1. amorphous Al2O3 with 7.2 OH per nm², RuO4 adsorbed, 1.11 nm² cell: transition-state theory on optB88-vdW//r²SCAN+rVV10 (remark: not checked against measurements; includes a surface proton's move; one patch of a glass that a learned potential made; the slab has a lower form) activation energy for molecular desorption from the Arrhenius equation at 250 °C 0.75 eV, decadic logarithm of the molecular desorption rate constant in s⁻¹ at 150 °C 7.0, decadic logarithm of the molecular desorption rate constant in s⁻¹ at 250 °C 8.7, decadic logarithm of the molecular desorption rate constant in s⁻¹ at 350 °C 9.8, decadic logarithm of the molecular desorption rate constant in s⁻¹ at 450 °C 10.6
2. a-Si3N4 surface bearing 4.3 NH2 groups and 4.3 NH groups per nm², bis(ethylcyclopentadienyl)ruthenium adsorbed on a full inhibitor layer of dichlorodimethylsilane (bound by SiMe2Cl2 + H* → SiC2H6Cl* + HCl; 2.6 per nm²), slab cell with a surface area of 1.16 nm²: transition-state theory on HSE06-D3(BJ)//r²SCAN+rVV10 (remark: not checked against measurements; one patch of a glass that a learned potential made; the slab has a lower form; with estimated vibrations) activation energy for molecular desorption from the Arrhenius equation at 250 °C 0.78 eV, decadic logarithm of the molecular desorption rate constant in s⁻¹ at 150 °C 9.0, decadic logarithm of the molecular desorption rate constant in s⁻¹ at 250 °C 10.8, decadic logarithm of the molecular desorption rate constant in s⁻¹ at 350 °C 12.0
3. amorphous SiO2 with 4.1×10¹⁴ OH/cm², trimethylaluminium adsorbed on a full inhibitor layer of acetic acid (bound by AcOH + OH* → C2H3O2* + H2O; 3.4 per nm²), less one molecule per cell,, slab cell with a surface area of 1.45 nm²: transition-state theory on r²SCAN+rVV10 (remark: not checked against measurements; one patch of a glass that a learned potential made; the slab has a lower form; with estimated vibrations) activation energy for molecular desorption from the Arrhenius equation at 250 °C 1.10 eV, log10 of the prefactor of molecular desorption in s⁻¹ at 250 °C 18.5, decadic logarithm of the molecular desorption rate constant in s⁻¹ at 150 °C 5.4, decadic logarithm of the molecular desorption rate constant in s⁻¹ at 250 °C 7.9, decadic logarithm of the molecular desorption rate constant in s⁻¹ at 350 °C 9.6
4. amorphous HfO2 with 6.7×10¹⁴ OH/cm², tetrakis(dimethylamido)hafnium adsorbed on a full inhibitor layer of 1,3-dimethylimidazol-2-ylidene (bound by IMe + H* → C5H9N2*; 0.8 per nm²), slab cell with a surface area of 1.19 nm²: transition-state theory on HSE06-D3(BJ)//r²SCAN+rVV10 (remark: not checked against measurements; crowded by its periodic images; one patch of a glass that a learned potential made; with estimated vibrations) activation energy for molecular desorption from the Arrhenius equation at 250 °C 1.93 eV, decadic logarithm of the molecular desorption rate constant in s⁻¹ at 150 °C 1.7, decadic logarithm of the molecular desorption rate constant in s⁻¹ at 250 °C 6.1, decadic logarithm of the molecular desorption rate constant in s⁻¹ at 350 °C 9.1
5. clean tungsten (110) surface, MoCl5 adsorbed on a full inhibitor layer of 1-hexene (bound by BuCHCH2 → C6H11* + ½ H2; 3.4 per nm²), less one molecule per cell,, slab cell with a surface area of 1.48 nm²: transition-state theory on optB88-vdW//r²SCAN+rVV10 (remark: not checked against measurements; with estimated vibrations) activation energy for molecular desorption from the Arrhenius equation at 400 °C 2.35 eV, decadic logarithm of the molecular desorption rate constant in s⁻¹ at 250 °C -4.0, decadic logarithm of the molecular desorption rate constant in s⁻¹ at 400 °C 1.0, decadic logarithm of the molecular desorption rate constant in s⁻¹ at 550 °C 4.2
6. bare TiN(100), MoCl5 adsorbed on a full inhibitor layer of trimethoxy(phenyl)silane (bound by SiPh(OMe)3 → SiC8H11O2* + CH3O*; 1.1 per nm²), 1.78 nm² cell: transition-state theory on optB88-vdW//r²SCAN+rVV10 (remark: not checked against measurements; its electronic state is in doubt; with estimated vibrations) activation energy for molecular desorption from the Arrhenius equation at 400 °C 6.36 eV, decadic logarithm of the molecular desorption rate constant in s⁻¹ at 250 °C -42.0, decadic logarithm of the molecular desorption rate constant in s⁻¹ at 400 °C -28.3, decadic logarithm of the molecular desorption rate constant in s⁻¹ at 550 °C -19.7
7. clean ruthenium (0001) surface, bis(ethylcyclopentadienyl)ruthenium adsorbed on a full inhibitor layer of 1,2,4-triazole (bound by triazole → C2H3N3*; 3.8 per nm²), slab cell with a surface area of 1.57 nm²: transition-state theory on optB88-vdW//r²SCAN+rVV10 (remark: not checked against measurements; with estimated vibrations) activation energy for molecular desorption from the Arrhenius equation at 250 °C 0.85 eV, decadic logarithm of the molecular desorption rate constant in s⁻¹ at 150 °C 8.1, decadic logarithm of the molecular desorption rate constant in s⁻¹ at 250 °C 10.1, decadic logarithm of the molecular desorption rate constant in s⁻¹ at 350 °C 11.4
8. disordered RuO2 on Ru(0001) with an OH density of 3.8 nm⁻² (ruthenium native-oxide model), HfCl4 adsorbed on a full inhibitor layer of acetic acid (bound by AcOH + OH* → C2H3O2* + H2O; 3.8 per nm²), less one molecule per cell,, slab cell with a surface area of 1.57 nm²: transition-state theory on r²SCAN+rVV10 (remark: not checked against measurements; a better pose may have been missed; one patch of a glass that a learned potential made; the reference layer relaxed to a lower form; with estimated vibrations) activation energy for molecular desorption from the Arrhenius equation at 250 °C 1.77 eV, log10 of the prefactor of molecular desorption in s⁻¹ at 250 °C 18.7, decadic logarithm of the molecular desorption rate constant in s⁻¹ at 150 °C -2.4, decadic logarithm of the molecular desorption rate constant in s⁻¹ at 250 °C 1.6, decadic logarithm of the molecular desorption rate constant in s⁻¹ at 350 °C 4.4
9. clean copper (111) surface, HfCl4 adsorbed on a full inhibitor layer of 1,2,4-triazole (bound by triazole → C2H2N3* + ½ H2; 5.4 per nm²), slab cell with a surface area of 1.48 nm²: transition-state theory on r²SCAN+rVV10 (remark: not checked against measurements; with estimated vibrations) activation energy for molecular desorption from the Arrhenius equation at 250 °C 1.61 eV, log10 of the prefactor of molecular desorption in s⁻¹ at 250 °C 16.8, decadic logarithm of the molecular desorption rate constant in s⁻¹ at 150 °C -2.4, decadic logarithm of the molecular desorption rate constant in s⁻¹ at 250 °C 1.3, decadic logarithm of the molecular desorption rate constant in s⁻¹ at 350 °C 3.8
10. clean molybdenum (110) surface, bis(ethylcyclopentadienyl)ruthenium adsorbed, slab cell with a surface area of 1.12 nm²: transition-state theory on rev-vdW-DF2//r²SCAN+rVV10 (remark: this method missed its lab check on desorption; the adsorbed molecule has a nearly broken bond) activation energy for molecular desorption from the Arrhenius equation at 250 °C 3.21 eV, decadic logarithm of the molecular desorption rate constant in s⁻¹ at 150 °C -19.4, decadic logarithm of the molecular desorption rate constant in s⁻¹ at 250 °C -12.1, decadic logarithm of the molecular desorption rate constant in s⁻¹ at 350 °C -7.1, decadic logarithm of the molecular desorption rate constant in s⁻¹ at 450 °C -3.6
11. amorphous Ta2O5 with 4.7×10¹⁴ OH/cm², bis(dimethylamino)dimethylsilane adsorbed, slab cell with a surface area of 1.27 nm²: transition-state theory on optB88-vdW//r²SCAN+rVV10 (remark: not checked against measurements; one patch of a glass that a learned potential made; the slab has a lower form) activation energy for molecular desorption from the Arrhenius equation at 250 °C 1.45 eV, decadic logarithm of the molecular desorption rate constant in s⁻¹ at 150 °C 3.1, decadic logarithm of the molecular desorption rate constant in s⁻¹ at 250 °C 6.4, decadic logarithm of the molecular desorption rate constant in s⁻¹ at 350 °C 8.6, decadic logarithm of the molecular desorption rate constant in s⁻¹ at 450 °C 10.2
12. amorphous TiO2 with 4.1×10¹⁴ OH/cm², tricarbonyl(2,3-dimethylbutadiene)ruthenium adsorbed, slab cell with a surface area of 1.46 nm²: transition-state theory on r²SCAN+rVV10 (remark: not checked against measurements; one patch of a glass that a learned potential made) activation energy for molecular desorption from the Arrhenius equation at 250 °C 0.90 eV, log10 of the prefactor of molecular desorption in s⁻¹ at 250 °C 18.2, decadic logarithm of the molecular desorption rate constant in s⁻¹ at 150 °C 7.5, decadic logarithm of the molecular desorption rate constant in s⁻¹ at 250 °C 9.6, decadic logarithm of the molecular desorption rate constant in s⁻¹ at 350 °C 10.9, decadic logarithm of the molecular desorption rate constant in s⁻¹ at 450 °C 11.9